First-principles data

PBEsol predicts that Ti3WZn2 (P4/mmm) has a density of states within about 0.4 eV of the Fermi energy of 0.870 states/eV per atom. r2SCAN+SOC gives a N dopant on a S site (site 2 of 3) in monoclinic MgHf<sub>4</sub>S<sub>8</sub> (C2/m) (1-in-16 replacement) a density of states within about 0.4 eV of the Fermi energy of 0.307 states/eV per atom. HISS+SOC gives 211 MAX phase Ta<sub>2</sub>AlC a density of states within about 0.4 eV of the Fermi energy of 0.259 states/eV per atom. r²SCAN predicts that a neutral Ge vacancy in trigonal Fe<sub>2</sub>Co<sub>3</sub>Ge (P-3m1) (cell size N<sub>atoms</sub> = 36) (remark: doubtful) has a density of states within about 0.4 eV of the Fermi energy of 0.329 states/eV per atom, a spin polarisation near the Fermi level of 1.84 % and a total magnetic moment per cell of 62.41 μ_B. r²SCAN gives a neutral Co vacancy (next to 6 Co, 7 Ga and 1 Sn) in rhombohedral Co<sub>4</sub>Ga<sub>3</sub>Sn (R-3m) (cell size N<sub>atoms</sub> = 32) (remark: doubtful) a density of states within about 0.4 eV of the Fermi energy of 0.368 states/eV per atom, a spin polarisation near the Fermi level of 14.02 %, a total magnetic moment per cell of 6.949 μ_B and a largest local magnetic moment (spin contribution) of 1.142 μ_B. r2SCAN+rVV10 predicts that Cu substituting for Fe in SrFe2In3 (Cmcm) (1 in 8) (remark: not the ground state) has a density of states within about 0.4 eV of the Fermi energy of 0.518 states/eV per atom, a spin polarisation near the Fermi level of -38.92 %, a total magnetic moment per cell of 18.8 μ_B and a largest local magnetic moment (spin contribution) of 2.951 μ_B. r²SCAN predicts that a Nb dopant on a Ta site (8-fold site) in rhombohedral Ta<sub>3</sub>Ru<sub>4</sub>Al (R-3m) (1-in-12 replacement) has a density of states within about 0.4 eV of the Fermi energy of 0.742 states/eV per atom. r²SCAN gives a neutral Pt vacancy (site 2 of 3) in Sr2Pt4GaAl3 (P-4m2) (30-atom cell) a density of states within about 0.4 eV of the Fermi energy of 0.427 states/eV per atom. MS-PBEl gives δ′-niobium nitride (P6<sub>3</sub>/mmc) a density of states within about 0.4 eV of the Fermi energy of 0.201 states/eV per atom. HSE06 gives a neutral Pt vacancy in D019 Co<sub>3</sub>Pt (P6<sub>3</sub>/mmc) (cell size N<sub>atoms</sub> = 24) (remark: doubtful: the run may have ended in a false, metastable or unconverged electronic or spin state) a density of states within about 0.4 eV of the Fermi energy of 0.338 states/eV per atom, a spin polarisation near the Fermi level of -43.98 %, a total magnetic moment per cell of 38.57 μ_B and a largest local magnetic moment (spin contribution) of 2.230 μ_B. rMS-RPBEl predicts that a C dopant on a B site in cubic neptunium dodecaboride (Fm-3m) (doped with 8.33% carbon) has a density of states within about 0.4 eV of the Fermi energy of 0.374 states/eV per atom, a spin polarisation near the Fermi level of 38.71 %, a total magnetic moment per cell of 2.479 μ_B and a largest local magnetic moment (spin contribution) of 2.431 μ_B. LDA gives rhombohedral Pt<sub>3</sub>Ti<sub>2</sub>NiAl<sub>9</sub> (R3) a density of states within about 0.4 eV of the Fermi energy of 0.504 states/eV per atom and an E<sub>mix</sub> (ref. PtNiAl<sub>3</sub> and PtTiAl<sub>3</sub>, both P3m1) of 57.68 meV/atom. BEEF-vdW predicts that a Ti dopant on a Ge site in Heusler MnCo<sub>2</sub>Ge (1-in-8 replacement) has a density of states within about 0.4 eV of the Fermi energy of 0.366 states/eV per atom, a spin polarisation near the Fermi level of 77.28 %, a total magnetic moment per cell of 40 μ_B and a largest local magnetic moment (spin contribution) of 3.145 μ_B. r²SCAN predicts that a neutral La vacancy in hexagonal LaPt<sub>2</sub>Al<sub>3</sub> (P6/mmm) (cell size N<sub>atoms</sub> = 36) has a density of states within about 0.4 eV of the Fermi energy of 0.478 states/eV per atom. PBEsol gives a Se dopant on a F site (2-fold site) in monoclinic PdAgF<sub>4</sub> (C2/c) (1-in-16 replacement) a density of states within about 0.4 eV of the Fermi energy of 0.291 states/eV per atom. rev-vdW-DF2 gives a neutral Y vacancy (site 2 of 2) in monoclinic Y<sub>6</sub>SiTe<sub>3</sub>S<sub>2</sub> (C2/m) (cell size N<sub>atoms</sub> = 36) a density of states within about 0.4 eV of the Fermi energy of 0.365 states/eV per atom.